At the r2SCAN level, YRuGeSi in P2₁/m, #11 shows a number of electrons in occupied 4d states per Y atom of 2.1, an yttrium 4d band centre (filled states only, Fermi level at zero) of -2.67 eV, a number of electrons in occupied 4d states per Ru atom of 7.6, a ruthenium 4d band centre (filled states only, Fermi level at zero) of -2.96 eV, a number of electrons in occupied 4s states per Ge atom of 1.3 and a germanium 4s band centre (filled states only, Fermi level at zero) of -9.19 eV.